First-principles data

| compound | space group | system | method | result |
|---|---|---|---|---|
| NbRu5Al4 | P4/mmm | at 1.5 GPa | MS-B86bl | density of states within about 0.2 eV of the Fermi level 0.597 states/eV per atom |
| trigonal Co1 F6 Pt1 | P-31c | - | HISS | net magnetic moment 0.38 μB/atom |
| monoclinic S8 Ta5 | C2/m | - | r²SCAN+D3(BJ) | volume 17.9 Å³/atom |
| NbMnNi2 | I4/mmm | on the lattice of MoMnNi2 | OFR2 | density of states within about 0.2 eV of the Fermi level 0.658 states/eV per atom; mean Fermi velocity 3.799 10⁵ m/s; spin polarisation near the Fermi level -39.22 %; largest spin moment on one atom 2.367 μB |
| trigonal As4 Ga8 N3 Sb1 | P3m1 | - | DFT-PBEsol | formation energy -0.04 eV/atom |
| trigonal Al5 As5 In1 Sb1 | P3m1 | - | DFT-r2SCAN | onset of strong absorption (10 per μm) 2.859 eV; reflectance at 589 nm 30.71 %; refractive index at 589 nm 3.483; extinction coefficient at 589 nm 0.092; refractive index at 193 nm 1.288; extinction coefficient at 193 nm 2.643 |
| trigonal Fe2 O9 Ru1 Sr3 | P-3m1 | biaxially strained by -1% in the (11-20) plane | DFT-r2SCAN | net magnetic moment 0.74 μB/atom |
| monoclinic Pt1 S1 Se3 Sn1 | Pm | - | BEEF-vdW | bulk modulus 20 GPa |